Computed values

When CoCu₂LaBa₂O₇ (Ima2, #46) is calculated with r2SCAN meta-GGA, the mean surface energy of the equilibrium shape is 0.92 J/m², the share of the equilibrium shape on its main form of face is 48 %, the flatness of the equilibrium shape is 1.057, the elongation of the equilibrium shape is 1.04, the sphericity of the equilibrium shape is 0.93 and the formation energy of a 5 nm particle is -2.038 eV per atom.
We ran r2SCAN+rVV10 on chalcopyrite GaCuSe₂ and found that its mean surface energy of the equilibrium shape is 0.601 J/m², its share of the equilibrium shape on its main form of face is 45 %, its flatness of the equilibrium shape is 1, its elongation of the equilibrium shape is 1.17, its sphericity of the equilibrium shape is 0.92 and its formation energy of a 5 nm particle is -0.456 eV per atom.
When Al₃ZnHf₂ (R3̄m, #166) is calculated with r2SCAN meta-GGA, the mean surface energy of the equilibrium shape is 1.91 J/m², the flatness of the equilibrium shape is 1, the elongation of the equilibrium shape is 1.11, the sphericity of the equilibrium shape is 0.97 and the formation energy of a 5 nm particle is -0.252 eV per atom.
When Y₃Ge₄ (Cmcm, #63) is calculated with r2SCAN meta-GGA, the mean surface energy of the equilibrium shape is 1.03 J/m², the share of the equilibrium shape on its main form of face is 23 %, the flatness of the equilibrium shape is 1.047, the elongation of the equilibrium shape is 1.04, the sphericity of the equilibrium shape is 0.95 and the formation energy of a 5 nm particle is -0.689 eV per atom.